Computed values

Calculations on a substitutional Ta impurity at the W site in ordered W₀.₅Mo₀.₅Se₁.₅Te₀.₅ (P3m1) (1/4 substitution) with r2SCAN+D3(BJ) yield an energy of substitution of -0.70 eV. Calculations on a neutral N vacancy (site 2 of 6) in In2Ga3AlN6 (P3m1) (36-atom cell) with PBE yield a computed largest eigenvalue gap in the neighborhood of the Fermi level of 0.724 eV and a computed energy gap between occupied and unoccupied states of 0.000 eV. With MACE-MPA-0 (machine-learned potential), we obtain for Ge2 Pd3 Pt1 Si2 (Pm) a mean atomic volume of 15.7 A^3/atom. With MACE-MPA-0+D3(BJ) (machine-learned potential), we obtain for ordered W₀.₅Mo₀.₅S₂ (Pmmn) a formation energy of -0.97 eV per atom. With PBE, we obtain for In3AlAs2PSb (Amm2) a computed band gap of 0.00 eV. Calculations on Ag3 Cl5 Na2 (010) (C2/m) (7.9 Å thick) with HSEsol yield an ionization energy of 6.24 eV. With PBE, we obtain for O6 Re1 W1 (P4/mmm) a unit cell dimension a of 3.814 Å and a lattice parameter c of 7.630 Å. Calculations on a neutral Ga-on-Al antisite defect in ordered Ga₀.₇₅Al₀.₂₅N (P4̄3m) (32 atoms per supercell, pure elements as reference) with PBEsol yield a defect formation enthalpy ΔH_f of 1.75 eV. Calculations on Fe5 Ni4 Pt1 (Pmmm) with AM05 yield a net magnetization of 1.64 μB/atom. With PET-OMat-S (machine-learned potential), we obtain for Cu1 Ge3 Pd1 Si1 (R3m) a formation energy of -0.02 eV per atom. With r2SCAN, we obtain for ordered Sn₀.₅Si₀.₅O₂ (100) (P4̄2₁m) (4.5 Å thick) a computed band gap of 3.37 eV. With PBE+D3, we obtain for a substitutional I impurity at the Te site in ordered ZnSe₀.₅Te₀.₅ (P3m1) (1/9 substitution) a computed largest eigenvalue gap in the neighborhood of the Fermi level of 0.672 eV and a computed energy gap between occupied and unoccupied states of 0.000 eV. When undoped ZnSe0.5Te0.5 (alloy, F-43m) is measured, the band gap is 2.12 eV. Calculations on a neutral Ga vacancy (site 2 of 2) in Al3 Ga2 In1 N6 (P3m1) (36 atoms/cell) with PBEsol (remark: doubtful: the moment doesn't fit the electron count, so bands are partly filled on this k-mesh) yield a computed largest eigenvalue gap in the neighborhood of the Fermi level of 0.944 eV and a computed energy gap between occupied and unoccupied states of 0.000 eV. With MS2, we obtain for TaNbWC3 (I4mm) a near-Fermi-level density of states (DOS, window half-width ≈ 0.2 eV) of 0.372 states/eV per atom. With PBE, we obtain for Br1 Hg2 P1 (112̄0) (R3m) (6.5 Å thick) an ionization energy of 5.77 eV. With r2SCAN+D3(BJ), we obtain for W3MoS4Te4 (Pm) a calculated density of 8.199 g cm⁻³, a mean nearest-neighbour distance of 2.513 Å, a unit cell dimension a of 5.785 Å, a unit-cell edge length b of 3.343 Å, a lattice parameter c of 13.47 Å and a lattice angle β of the conventional cell of 90.02 degrees. With PBE, we obtain for Al2 N6 Sc3 Y1 (P3m1) a unit cell dimension a of 3.155 Å and a lattice parameter c of 15.33 Å. With GFN1-xTB (tight binding), we obtain for a substitutional B impurity at the C site in C1 Ge1 Si2 (Pmn2₁) (doped with 12.5% boron) a near-Fermi-level density of states (DOS, window half-width ≈ 0.4 eV) of 0.072 states/eV per atom. With LDA, we obtain for As1 Ni1 P1 (010) (Pca2₁) (5.6 Å thick) a work function of 4.68 eV. With PBE, we obtain for a (311) film of Pd (about 10 Å thick, with Cu for the outermost Pd) a work function of 4.84 eV. Calculations on α-NaS (101̄0) (4.4 Å thick) with PBE yield a CBM depth below vacuum of 2.43 eV. Calculations on a substitutional In impurity at the Zn site in K1 P1 Zn1 (P6₃/mmc) (1-in-8 doping, with -1% equibiaxial strain parallel to (0001)) with PBE yield an energy of substitution of 1.41 eV. Calculations on a substitutional vanadium impurity at the Zr site in S3 Zr1 (P2₁/m) (+2% equibiaxial strain parallel to (001), V doping level 12.5%) with LDA yield a net spin magnetic moment per cell of 1 Bohr magnetons and a largest on-site spin moment of 1.319 Bohr magnetons. Calculations on a slab cut parallel to the (110) plane of Ca (≈10-Å-thick layer) with PBE yield a computed band gap of 0.00 eV.